| Formula | Space group | Case | Theory | Remark | Result |
|---|---|---|---|---|---|
| AgSc2 | C2/m | - | r²SCAN-L | - | calculated band gap 0.00 eV |
| ZnLiCl3 | Cmc21 | sheet, 3 layers thick | HSE06+D3(BJ) | - | calculated band gap 6.04 eV |
| W2V | I4/mmm | (001) surface plane, 4.6 Å slab | PBEsol+DMFT | - | highest long-lived on-site d-electron moment in the paramagnetic (PM) phase 0.096 μ_B; largest instantaneous d-shell magnetic moment 1.712 μ_B; mass enhancement factor 1.034 |
| beta-MoGe2 | I4/mmm | substitutional Si on the Ge site, substituted fraction x = 1/18 | GGA-PBEsol | - | electronic DOS in a window of about ±0.4 eV centered on the Fermi energy 0.244 states/eV per atom |
| Rh2NiS4 | I41/amd | substitutional Br on the S site, substituted fraction x = 1/16 | BEEF-vdW | doubtful: it includes the strain energy of another functional's geometry | ΔE_sub 0.48 eV |
| PtZrHfS6 | P3m1 | - | HSE06+D3(BJ) | - | calculated widest band gap in the vicinity of the Fermi level 1.254 eV; calculated highest occupied to lowest unoccupied eigenvalue gap 1.254 eV |
| Ag2CdSiSSe3 | Cm | (010) surface, 12.2 Å film | HSE | - | E_vac − E_CBM 4.30 eV |
| Ni3Pd2Co3 | R3m | (11-20) surface plane, 3.8 Å slab | r²SCAN | - | mean NN distance 2.374 Å; slab thickness d between the centres of the outermost atoms 2.785 Å; minimum nearest-neighbour distance 2.169 Å |
| HgCd2STe2 | I-4m2 | - | HISS | - | calculated widest band gap in the vicinity of the Fermi level 1.138 eV; calculated highest occupied to lowest unoccupied eigenvalue gap 1.138 eV |
| Sr3CaHf4O12 | Pm | Sc substituting for Hf (site 2 of 2), 1 in 8 | r²SCAN | - | lattice parameter along the a axis 5.713 Å; lattice parameter b 8.125 Å; c 5.786 Å; mean dopant-site bond length (CN = 6) 2.101 Å; relative change in volume per atom 0.021 % |
| AlPt6Mg5 | Immm | (001) surface plane, 12.4 Å slab | HSE | doubtful: it includes the strain energy of another functional's geometry | surface energy γ 1.54 J m-2 |
| Ga2AlZr6N3 | C2/m | - | DFT-LDA | doubtful: it includes the strain energy of another functional's geometry | formation enthalpy -1.33 eV per atom |
| Mg3ZnO4 | C2/m | Li substituting for Mg (site 3 of 3), 1 in 12 | r²SCAN | - | lattice parameter along the a axis 17.84 Å; lattice parameter b 3.485 Å; c 6.007 Å; mean dopant-site bond length (CN = 5) 2.094 Å; relative change in volume per atom -0.691 % |
| Ti3MnC2As2 | P3m1 | substitutional N on the C site (next to 3 Mn and 3 Ti), substituted fraction x = 1/8 | r²SCAN | - | ΔE_sub -1.36 eV |
| Al3Co4Ta | I4/mmm | (100) surface plane, 10.2 Å slab | r²SCAN+rVV10 | doubtful: it includes the strain energy of another functional's geometry | surface energy γ 2.67 J m-2 |
| Ag2Pd5Nb | I4/mmm | substitutional Au on the Pd site (next to 4 Ag, 2 Nb and 6 Pd), substituted fraction x = 1/20 | optB88-vdW | - | electronic DOS in a window of about ±0.4 eV centered on the Fermi energy 0.504 states/eV per atom |
| Zr2Ti3NbN6 | Pmm2 | neutral Ti vacancy (site 1 of 3), 48-atom cell | r²SCAN+rVV10 | - | electronic DOS in a window of about ±0.4 eV centered on the Fermi energy 0.381 states/eV per atom |
| Ta2FeO6 | C2/m | - | SOGGA | doubtful: it includes the strain energy of another functional's geometry | formation enthalpy -2.32 eV per atom |
| NiCoGe4 | Fmmm | neutral vacant Ni site, 24 atoms per supercell, pure elements as reference | GGA-PBEsol | - | defect formation enthalpy ΔHf 0.96 eV |
| W4Ti4C5 | R3m | substitutional B on the C site (site 2 of 3), substituted fraction x = 1/10 | DFT-LDA | doubtful: it includes the strain energy of another functional's geometry | ΔE_sub 0.42 eV |
| InCd3 | P4/mmm | substitutional Zn on the In site, doped with 25% zinc and biaxially strained by +0.8% in the (001) plane | GGA-PBEsol | - | lattice parameter along the a axis 4.482 Å; c 4.338 Å; mean dopant-site bond length (CN = 12) 3.075 Å; relative change in volume per atom -1.539 % |
| In2Ir | Fm-3m | (110) surface plane, 4.5 Å slab | v2-sregTM | - | calculated band gap 0.00 eV |
| MgSc4Al5 | P4/mmm | (101) surface, 6.2 Å film | SOGGA | doubtful: it includes the strain energy of another functional's geometry | surface energy γ 1.57 J m-2 |
| Mn4Co3Ni | I4/mmm | - | PET-OMat-S (machine-learned potential) | - | formation enthalpy -0.06 eV per atom |